Computed values

formula & case & functional & remark & result \\
\hline
Ru(0001)-(2×2) with 0.25 ML of O in hcp sites & surface O atom (bonded to 3 Ru, and to W of the adsorbate; 0.1 Å above the adsorbate-free surface's top heavy atom) beside intact adsorbed WCl5, coverage 0.99 per nm² & PBEsol ΔSCF on r2SCAN+rVV10 geometries & its lab check passed, but had no case like this & O 1s core-level binding energy relative to E$_{F}$ (calibrated against one experimental peak) 531.41 eV \\
clean (001) face of HfO$_{2}$ in the monoclinic phase & surface O atom (bonded to 2 Hf, and to C of the adsorbate; 0.2 Å above the adsorbate-free surface's top heavy atom; one of 2 alike) beside intact adsorbed CoCp(CO)2, coverage 0.95 per nm² & r2SCAN ΔSCF on r2SCAN+rVV10 geometries & its lab check passed, but had no case like this; the surface is metastable, as it has a lower form; a bond of the surface opens; less sure, as electrons probably drifted into a level that the hole pulls down & O 1s core ionization energy (relative to the vacuum level of the surface with no adsorbate, calibrated using one experimental peak) 537.33 eV; ΔBE(O 1s) vs. the substrate peak 1.29 eV; screening component of the substrate-referenced oxygen 1s binding-energy shift 0.27 eV \\
amorphous Ta2O5 with 4.7 OH per nm² & surface O atom (bonded to H and Ta, and to Ta of the adsorbate; 2.2 Å below the adsorbate-free surface's top heavy atom) beside the adsorbed product of the step O-H* + Ta(NtBu)(NEt2)3 → O-Ta(NtBu)(NEt2)2* + HNEt2, coverage 0.79 per nm² & r2SCAN ΔSCF on r2SCAN+rVV10 geometries & its lab check passed, but had no case like this; one small patch, and a learned potential made the glass; the surface is metastable, as it has a lower form; the product may have lower forms & O 1s core ionization energy (relative to the vacuum level of the surface with no adsorbate, calibrated using one experimental peak) 536.08 eV; ΔBE(O 1s) vs. the substrate peak 0.85 eV; ΔBE_initial(O 1s) vs. substrate peak 0.06 eV; screening component of the substrate-referenced oxygen 1s binding-energy shift 0.79 eV \\
bare In$_{0.5}$Ga$_{0.5}$As(110) surface & O atom (bonded to Ru) of intact adsorbed RuO4, coverage 0.69 per nm² & HSE06 ΔSCF on r2SCAN+rVV10 geometries & its lab check passed, but had no case like this; the alloy is an ordered stand-in; a bond of the surface opens; less sure, as electrons probably drifted into a level that the hole pulls down & O 1s core ionization energy (relative to the vacuum level of the surface with no adsorbate, calibrated using one experimental peak) 536.04 eV \\
monoclinic HfO$_{2}$(010) film contacted on both sides by Pt(111) & O atom (bonded to 4 Hf at 2.14 to 2.25 Å; 3.6 Å from the defect's centre; 4.2 Å into the monoclinic HfO2(010) from the electrode's outer plane) at F on O's site (2.4 Å into the monoclinic HfO2(010) from the electrode's outer plane) in a stack & r2SCAN ΔSCF & atoms' shifts narrowly missed their lab check; one small model of the interface; the oxide's binding energies are probably too high & O 1s BE (vs. E$_{F}$, calibrated to one measured line) 530.36 eV \\
bixbyite-phase In$_{2}$O$_{3}$ (111) surface after fluorination (3.4 × 10¹⁴ bridging F atoms/cm²) & surface O atom (bonded to H and 3 In; 0.8 Å below the adsorbate-free surface's top heavy atom) beside reacted HCOOH (split into CHO2 (on In) and H (on O)), coverage 0.56 per nm² & PBEsol ΔSCF on r2SCAN+rVV10 geometries & its lab check passed, but had no case like this; other products may be lower & O 1s core ionization energy (relative to the vacuum level of the surface with no adsorbate, calibrated using one experimental peak) 537.98 eV; ΔBE(O 1s) vs. the substrate peak 2.39 eV \\
bare Si0.5Ge0.5(100), with buckled dimers (p(2×2)) & O atom (bonded to C, and to Si of the surface) of intact adsorbed acetylacetone (enol), coverage 0.82 per nm² & r2SCAN ΔSCF on r2SCAN+rVV10 geometries & one random arrangement of the alloy & O 1s core ionization energy (relative to the vacuum level of the surface with no adsorbate, calibrated using one experimental peak) 536.83 eV \\
Mo(110), with half a layer of O in threefold hollows (2×1) & O atom (in ClMoO2; bonded to Mo, and to 2 Mo of the surface) of the adsorbed product of the step MoO2Cl2 → MoO2Cl* + Cl*, coverage 0.89 per nm² & r2SCAN ΔSCF on r2SCAN+rVV10 geometries & its lab check passed, but had no case like this; the product may have lower forms & O 1s core-level binding energy relative to E$_{F}$ (calibrated against one experimental peak) 530.44 eV \\
clean Si-Co-Si trilayer-terminated CoSi$_{2}$(111) & O atom (bonded to C, and to Si of the surface) of intact adsorbed Co2(CO)8, coverage 0.91 per nm² & r2SCAN ΔSCF on r2SCAN+rVV10 geometries & its lab check passed, but had no case like this; at best metastable, as a reacted form is lower & O 1s core-level binding energy relative to E$_{F}$ (calibrated against one experimental peak) 531.71 eV \\
pristine W(110) & O atom (in C4H10AlO; bonded to C and Al, and to W of the surface) of the adsorbed product of the step AlMe2(OiPr) → AlMe(OiPr)* + Me*, coverage 0.88 per nm² & RPBE ΔSCF on r2SCAN+rVV10 geometries & its lab check passed, but had no case like this; the product may have lower forms & O 1s core-level binding energy relative to E$_{F}$ (calibrated against one experimental peak) 531.65 eV \\
GaAs(110) fully covered with Ga-OH and As-H groups (one OH per top Ga, one H per top As) & surface O atom (bonded to Ga, and to Si of the adsorbate; 0.1 Å below the adsorbate-free surface's top heavy atom) beside the adsorbed product of the step O-H* + SiH3(NiPr2) → O-SiH3* + HNiPr2, coverage 0.74 per nm² & PBEsol ΔSCF on r2SCAN+rVV10 geometries & its lab check passed, but had no case like this; the surface is metastable, as it has a lower form; the product may have lower forms & O 1s core ionization energy (relative to the vacuum level of the surface with no adsorbate, calibrated using one experimental peak) 535.44 eV \\
dimerized Si(100) (2×1) with a monolayer of F, one on each dimer atom & O atom (in C6H15O3Si; bonded to C and Si; one of 3 alike) of reacted Si(OEt)4 (split into C6H15FO3Si (with F from the slab, with no bond to the surface) and C2H5O (on Si)), coverage 0.85 per nm² & PBEsol ΔSCF on r2SCAN+rVV10 geometries & its lab check passed, but had no case like this; other products may be lower & O 1s core ionization energy (relative to the vacuum level of the surface with no adsorbate, calibrated using one experimental peak) 537.69 eV \\
hydroxylated anatase TiO$_{2}$(001) slab with 4.7 terminally bound OH per nm² of surface & O atom (bonded to C and Hf) of intact adsorbed Hf(OMe)4, coverage 0.78 per nm² & PBEsol ΔSCF on r2SCAN+rVV10 geometries & its lab check passed, but had no case like this; the real surface's full reconstruction is left out & O 1s core ionization energy (relative to the vacuum level of the surface with no adsorbate, calibrated using one experimental peak) 537.05 eV; ΔBE(O 1s) vs. the substrate peak 1.36 eV \\
pristine Ta(110) & O atom (bonded to C, and to 3 Ta of the surface) of intact adsorbed acetic acid, coverage 0.81 per nm² & PBEsol ΔSCF on r2SCAN+rVV10 geometries & at best metastable, as a reacted form is lower & O 1s core-level binding energy relative to E$_{F}$ (calibrated against one experimental peak) 532.34 eV \\
α-cristobalite SiO2(101) with 4.9 single silanols per nm² & surface O atom (bonded to Si, and to Al of the adsorbate; 0.4 Å below the adsorbate-free surface's top heavy atom; one of 2 alike) beside the adsorbed product of the step O-H* + O-AlCl2* → (O)2AlCl* + HCl (earlier: AlCl3 monomer binds at O-H and loses Cl as HCl), coverage 0.61 per nm² & HSE06 ΔSCF on r2SCAN+rVV10 geometries & its lab check passed, but had no case like this; the product may have lower forms & O 1s core ionization energy (relative to the vacuum level of the surface with no adsorbate, calibrated using one experimental peak) 537.10 eV; ΔBE(O 1s) vs. the substrate peak -0.85 eV \\
hydroxylated monoclinic ZrO$_{2}$(-111) surface (4.5 bridging OH/nm²) & surface O atom (bonded to Zr, and to Hf of the adsorbate; 0.7 Å above the adsorbate-free surface's top heavy atom; one of 2 alike) beside the adsorbed product of the step O-H* + O-HfCl3* → (O)2HfCl2* + HCl (earlier: HfCl4 binds at O-H and loses Cl as HCl), coverage 0.75 per nm² & r2SCAN ΔSCF on r2SCAN+rVV10 geometries & its lab check passed, but had no case like this; the product may have lower forms & O 1s core ionization energy (relative to the vacuum level of the surface with no adsorbate, calibrated using one experimental peak) 533.24 eV; ΔBE(O 1s) vs. the substrate peak -1.42 eV; ΔBE_initial(O 1s) vs. substrate peak -1.47 eV; screening component of the substrate-referenced oxygen 1s binding-energy shift 0.05 eV \\